r2SCAN+rVV10 gives Tl2SiTeO6 (P-31c) a G of 31 GPa and a tensile modulus of 76 GPa.